Crystal  Symmetry  System  Method  Remark  Substitution energy [eV]
La2Pt4CuSi3  C222  Ru substituting for Pt (site 1 of 3), 1 in 12  BEEF-vdW  doubtful: it includes the strain energy of another functional's geometry  0.3
Sr3Ag2Zn2P4  P-3m1  Te substituting for P (3-fold site), 1 in 12  vdW-DF2  doubtful: it includes the strain energy of another functional's geometry  0.5
K2PbZrSe4  P2/m  Rb substituting for K (site 1 of 2), 1 in 8  DFT (PBEsol)  -  0.0
Sc6GeS5  C2/m  B substituting for S (site 3 of 3), 1 in 20  HSE06 hybrid DFT  doubtful  2.2
scheelite-type MoSrO4  -  substitutional Ba impurity at the Sr site (BaSr), 1 out of 8  DFT (PBEsol)  -  0.2
CuRu3Ta2Ti2  R3m, rhombohedral  substitutional Pt impurity at the Cu site (PtCu), 1 out of 4  BEEF-vdW  doubtful: it includes the strain energy of another functional's geometry  -0.9
Ga4Nb5  P63/mcm, hexagonal  substitutional In impurity at the Ga site (InGa) (9-fold site), 1 out of 16  MS0  doubtful: it includes the strain energy of another functional's geometry  1.1
weberite-type Ag2Te2O7  -  substitutional vanadium impurity at the Te site (site 2 of 2), 1 out of 8  PET-OMAD-S (machine-learned potential)  -  -5.4
RhCaN  P4/mmm, tetragonal  substitutional F impurity at the N site (FN), 1 out of 8  DFT (PBEsol)  -  -1.2
CaGe2P2  R-3m  Sn substituting for Ge, 1 in 14  rVV10  -  -0.1
BiIn9Mg2  P4/mmm, tetragonal  substitutional Cd impurity at the Mg site (CdMg), 1 out of 4  DFT (PBEsol)  -  0.3
Al3CuAs2Se2  P-4m2, tetragonal  substitutional P impurity at the As site (PAs), 1 out of 8  MS0  doubtful: it includes the strain energy of another functional's geometry  -0.3
FeScC2  P4/nmm, tetragonal  substitutional Mo impurity at the Fe site (MoFe), 1 out of 8  GAM  doubtful: it includes the strain energy of another functional's geometry  1.2
A15 Mo3Sn  Pm-3n  Mn substituting for Mo, 1 in 24  DFT (PBEsol)  -  0.6
Mg2Zn3Se2Te3  Cm  Al substituting for Zn (site 1 of 3), 1 in 9  r2SCAN meta-GGA  -  1.4
MgLa2GeO6  R-3  Gd substituting for La, 1 in 6  DFT (PBEsol)  -  0.3